DFT results

Formula, Case, Functional, Remark, Smallest bond length d(W–W) [angstrom], Largest bond length d(W–W) [angstrom], Length of the W-Cl bond to the adsorbed species [angstrom]
pristine tungsten (110) substrate, "surface W atom (bonded to 10 W, and to 2 Cl of the adsorbate; 0.1 Å above the adsorbate-free surface's top heavy atom) beside reacted PCl3 (split into P (on W) and 3 × Cl (on W)), adsorbed at an areal density of 0.88/nm²", r2SCAN+rVV10, other products may be lower, 2.74, 3.16, 2.60